rhombohedral Ga₃AlPSb₃ (space group R3m), +1% isotropic strain within the (0001) plane by r2SCAN+D3(BJ) -> density of electronic states g(E) within roughly 0.2 eV on either side of the Fermi level 0.034 states/eV per atom
tetragonal CoAl₈ (space group I4/mmm) by PBEsol -> density of electronic states g(E) within roughly 0.2 eV on either side of the Fermi level 0.550 states/eV per atom
monoclinic ZrWSnS₆ (space group Cm) by optB88-vdW (remark: doubtful) -> density of electronic states g(E) within roughly 0.2 eV on either side of the Fermi level 0.356 states/eV per atom
tetragonal ZrPd (space group P4/nmm), lattice fixed to that of NbPd by MS-PBEl -> density of electronic states g(E) within roughly 0.2 eV on either side of the Fermi level 0.776 states/eV per atom
tetragonal Ru₄Rh₃ (space group I4/mmm), lattice fixed to that of Ru₄Pt₃ by r2SCAN -> density of electronic states g(E) within roughly 0.2 eV on either side of the Fermi level 1.126 states/eV per atom
Mo₄Se₃Te₅, two-dimensional (2D) nanosheet by r2SCAN -> density of electronic states g(E) within roughly 0.2 eV on either side of the Fermi level 0.205 states/eV per atom
TiTaV2O6 (space group R3) by BEEF-vdW -> density of electronic states g(E) within roughly 0.2 eV on either side of the Fermi level 0.702 states/eV per atom, spin polarization P close to the Fermi level 10.31 %, max. atomic spin moment ms 2.218 μB
rhombohedral Ti₃CrB₄ (space group R3̄m), lattice fixed to that of Ti₃CrC₄ by SCAN+rVV10 -> density of electronic states g(E) within roughly 0.2 eV on either side of the Fermi level 0.322 states/eV per atom
rhombohedral CuNiO₂ (space group R3̄m), lattice fixed to that of CuFeO₂ by PBEsol -> density of electronic states g(E) within roughly 0.2 eV on either side of the Fermi level 0.602 states/eV per atom, avg. Fermi velocity vF 2.236 10⁵ m/s, spin polarization P close to the Fermi level 73.76 %, max. atomic spin moment ms 0.687 μB
cubic UAuCu₄ (space group F4̄3m) by PBEsol+U (remark: not the ground state) -> density of electronic states g(E) within roughly 0.2 eV on either side of the Fermi level 2.988 states/eV per atom
tetragonal Au₃Cd₄ (space group I4/mmm), lattice fixed to that of Au₃Ag₄ by HSE06 -> density of electronic states g(E) within roughly 0.2 eV on either side of the Fermi level 0.200 states/eV per atom
monoclinic Zr₂NbWN₄ (space group C2/m) by LDA -> density of electronic states g(E) within roughly 0.2 eV on either side of the Fermi level 0.326 states/eV per atom